Simulation summary

According to PBEsol, InGa$_3$Al$_3$As$_7$ (indium gallium aluminum arsenide) (Cm) (on the lattice of InGa3Al3P7) has a ⟨d$_{NN}$⟩ of 2.373 Å and an average of the 4 shortest interatomic distances from the As site of 2.389 Å.
According to PBEsol, the Co-Hf-Zr-Ni compound Co$_4$HfZrNi$_4$ (Cmmm) (on the lattice of Co4HfZrSi4) has a ⟨d$_{NN}$⟩ of 2.329 Å and an average of the 5 shortest interatomic distances from the Ni site of 2.245 Å.
At the PBE level, the Ta-Ag compound TaAg (Cmmm) (on the lattice of WAg) shows a ⟨d$_{NN}$⟩ of 2.705 Å and an average of the 14 shortest interatomic distances from the Ta site of 2.994 Å.
According to PBE, the Ir-Rh-Co compound IrRh$_2$Co$_9$ (P$\bar{6}$2m) (+2.25% biaxial strain in the (0001) plane, other dimensions held) has a ⟨d$_{NN}$⟩ of 2.524 Å, a minimum distance from Rh to its nearest neighbors of 2.630 Å and a distance from rhodium to the furthest atom in its first coordination sphere of 2.658 Å.
According to LDA, In$_6$AlP$_7$ (indium aluminum phosphide) (I$\bar{4}$m2) (+4.5% biaxial strain in the (001) plane, other dimensions held) has a ⟨d$_{NN}$⟩ of 2.567 Å, a minimum distance from Al to its nearest neighbors of 2.471 Å and a distance from aluminum to the furthest atom in its first coordination sphere of 2.471 Å.
According to PBEsol, the Mo-Pt-Al compound Mo$_6$PtAl (Pm$\bar{3}$) (+3% uniaxial strain along [110], other dimensions held) has a ⟨d$_{NN}$⟩ of 2.532 Å, a minimum distance from Mo to its nearest neighbors of 2.426 Å and a distance from molybdenum to the furthest atom in its first coordination sphere of 3.110 Å.
At the PBE level, the Ag-Cu-Al compound AgCuAl$_2$ (Imm2) (on the lattice of NiCuAl2) shows a ⟨d$_{NN}$⟩ of 2.497 Å and an average of the 12 shortest interatomic distances from the Ag site of 2.666 Å.
According to rVV10, MoSe$_2$Te$_2$W (P3m1) (+2.25% biaxial strain in the (0001) plane, other dimensions held) has a ⟨d$_{NN}$⟩ of 2.676 Å, a minimum distance from Mo to its nearest neighbors of 2.618 Å and a distance from molybdenum to the furthest atom in its first coordination sphere of 2.758 Å.
According to PBEsol, the Ti-W-Ni-Al compound TiWNi$_3$Al$_3$ (R3m) (+3.6% shear strain between [11-20] and [0001]) has a ⟨d$_{NN}$⟩ of 2.452 Å, a minimum distance from Al to its nearest neighbors of 2.481 Å and a distance from aluminum to the furthest atom in its first coordination sphere of 2.989 Å.
According to PBE, CHf$_3$N$_3$Zr (R3m) (+1% uniaxial strain along [0001], other dimensions held) has a ⟨d$_{NN}$⟩ of 2.275 Å, a minimum distance from Zr to its nearest neighbors of 2.311 Å and a distance from zirconium to the furthest atom in its first coordination sphere of 2.370 Å.
According to PBEsol, a sheet of ZrSnSe4 (-1% biaxial strain in its plane) has a ⟨d$_{NN}$⟩ of 2.677 Å, a thickness d from the bottommost to the topmost atom of 3.235 Å, a minimum distance from Se to its nearest neighbors of 2.666 Å and a distance from selenium to the furthest atom in its first coordination sphere of 2.766 Å.
At the rev-vdW-DF2 level, VZrSe$_4$ (vanadium zirconium selenide) (P$\bar{6}$m2) (on the lattice of VReSe4) shows a ⟨d$_{NN}$⟩ of 2.559 Å and an average of the 6 shortest interatomic distances from the Zr site of 2.633 Å.
At the PBE level, MgZn3O4 (Pmm2) (+1.6% uniaxial strain along [100], other dimensions held) shows a ⟨d$_{NN}$⟩ of 2.003 Å, a minimum distance from Zn to its nearest neighbors of 2.004 Å and a distance from zinc to the furthest atom in its first coordination sphere of 2.020 Å.
At the rev-vdW-DF2 level, FeCl$_2$ (iron chloride) (C2/m) (on the lattice of MnCl2) shows a ⟨d$_{NN}$⟩ of 2.472 Å and an average of the 6 shortest interatomic distances from the Fe site of 2.487 Å.
At the PBEsol level, a nanosheet of C (+1% uniaxial strain in its plane, at right angles to a shortest lattice vector) shows a ⟨d$_{NN}$⟩ of 1.424 Å, a thickness d from the bottommost to the topmost atom of 0.000 Å, a minimum distance from C to its nearest neighbors of 1.424 Å, a distance from carbon to the furthest atom in its first coordination sphere of 1.432 Å and a resulting in-plane strain in the transverse direction of -0.178 %.
According to LDA, ZrTi$_3$O$_8$ (zirconium titanium oxide) (Cmmm) (+1.5% shear strain between [100] and [010]) has a ⟨d$_{NN}$⟩ of 1.945 Å, a minimum distance from O to its nearest neighbors of 1.918 Å and a distance from oxygen to the furthest atom in its first coordination sphere of 2.060 Å.
At the PBEsol level, Co$_4$GeSi$_3$ (P2$_1$) (+2.25% shear strain between [100] and [010]) shows a ⟨d$_{NN}$⟩ of 2.302 Å, a minimum distance from Ge to its nearest neighbors of 2.326 Å and a distance from germanium to the furthest atom in its first coordination sphere of 2.810 Å.
According to PBE, Mn$_3$Ge (manganese germanide) (P6$_3$/mmc) (+3.6% biaxial strain in the (10-10) plane, other dimensions held) has a ⟨d$_{NN}$⟩ of 2.503 Å, a minimum distance from Ge to its nearest neighbors of 2.566 Å and a distance from germanium to the furthest atom in its first coordination sphere of 2.766 Å.
At the PBE level, hexagonal GaN (on the lattice of AlN) shows a ⟨d$_{NN}$⟩ of 1.906 Å and an average of the 4 shortest interatomic distances from the Ga site of 1.907 Å.
At the PBEsol level, the Ni-Ru-Al compound NiRu$_3$Al$_3$ (Cm) (on the lattice of NiCu3Al3) shows a ⟨d$_{NN}$⟩ of 2.468 Å and an average of the 14 shortest interatomic distances from the Ru site of 2.713 Å.
At the PBE level, AsLi$_2$O$_6$Ta (R3) (on the lattice of Li2TaNbO6) shows a ⟨d$_{NN}$⟩ of 1.956 Å and an average of the 6 shortest interatomic distances from the As site of 1.901 Å.
At the LDA level, AsIn$_2$P (P$\bar{4}$m2) (+2% biaxial strain in the (001) plane, other dimensions held) shows a ⟨d$_{NN}$⟩ of 2.591 Å, a minimum distance from As to its nearest neighbors of 2.627 Å and a distance from arsenic to the furthest atom in its first coordination sphere of 2.627 Å.
At the rVV10 level, W3Se4Te2 (P3m1) (on the lattice of Pt3Se4Te2) shows a ⟨d$_{NN}$⟩ of 2.663 Å and an average of the 6 shortest interatomic distances from the W site of 2.685 Å.
At the PBE+D3(BJ) level, AsCl$_4$N$_2$P (Cm) (+4.5% uniaxial strain along [010], other dimensions held) shows a ⟨d$_{NN}$⟩ of 1.861 Å, a minimum distance from As to its nearest neighbors of 1.743 Å and a distance from arsenic to the furthest atom in its first coordination sphere of 1.753 Å.
According to PBE, As$_3$Ga$_7$P$_4$ (R3m) (on the lattice of In7P4As3) has a ⟨d$_{NN}$⟩ of 2.589 Å and an average of the 4 shortest interatomic distances from the Ga site of 2.623 Å.
At the PBEsol level, MgZnO$_2$ (magnesium zinc oxide) (P3m1) (+2% uniaxial strain along [0001], other dimensions held) shows a ⟨d$_{NN}$⟩ of 1.983 Å, a minimum distance from O to its nearest neighbors of 1.972 Å and a distance from oxygen to the furthest atom in its first coordination sphere of 2.004 Å.
At the PBE+D3(BJ) level, CuO (copper oxide) (P6$_3$/mmc) (+3% biaxial strain in the (0001) plane, other dimensions held) shows a ⟨d$_{NN}$⟩ of 1.907 Å, a minimum distance from O to its nearest neighbors of 1.906 Å and a distance from oxygen to the furthest atom in its first coordination sphere of 1.908 Å.
At the PBE level, pyrochlore La2Ti2O7 (Fd-3m) (+3% uniaxial strain along [110], other dimensions held) shows a ⟨d$_{NN}$⟩ of 2.088 Å, a minimum distance from Ti to its nearest neighbors of 2.000 Å and a distance from titanium to the furthest atom in its first coordination sphere of 2.062 Å.
According to PBEsol, a nanosheet of Mo$_2$SSe$_3$ (+0.75% biaxial strain in its plane) has a ⟨d$_{NN}$⟩ of 2.456 Å, a thickness d from the bottommost to the topmost atom of 3.359 Å, a minimum distance from S to its nearest neighbors of 2.393 Å and a distance from sulfur to the furthest atom in its first coordination sphere of 2.400 Å.
According to PBE, the Rh-Cu-Al compound RhCuAl$_2$ (P4mm) (+2% biaxial strain in the (001) plane, other dimensions held) has a ⟨d$_{NN}$⟩ of 2.571 Å, a minimum distance from Cu to its nearest neighbors of 2.573 Å and a distance from copper to the furthest atom in its first coordination sphere of 2.832 Å.
At the PBE level, Cu$_2$O$_7$P$_2$ (C2) (on the lattice of Cu2V2O7) shows a ⟨d$_{NN}$⟩ of 1.624 Å and an average of the 4 shortest interatomic distances from the P site of 1.568 Å.
At the rev-vdW-DF2 level, Bi$_2$GeSb$_2$Te$_7$ (P3m1) (+2% biaxial strain in the (0001) plane, other dimensions held) shows a ⟨d$_{NN}$⟩ of 3.083 Å, a minimum distance from Sb to its nearest neighbors of 3.057 Å and a distance from antimony to the furthest atom in its first coordination sphere of 3.232 Å.